First-principles data

Formula	Symmetry	Functional	Result
RuOF₃	No. 9	r2SCAN	maximum local moment m_max 1.11 Bohr magnetons; saturation magnetisation μ_0M_s 0.00 T; energy of the lowest non-ferromagnetic order relative to the ferromagnetic state -47 meV per magnetic atom
VFe₂Co	No. 216	r2SCAN	ρ 7.81 g/cc; E_hull (compound itself excluded from the hull) 70 meV/atom; cohesion energy 4.78 eV/atom; DOS at EF 0.55 per eV per atom
PmCuSi	No. 109	r2SCAN	cell volume per atom 19.9 Å³/atom
Na₂AgBr₃	No. 164	a fit to the RPA's screening (on r²SCAN's bands)	screening wave vector 1.20 Å⁻¹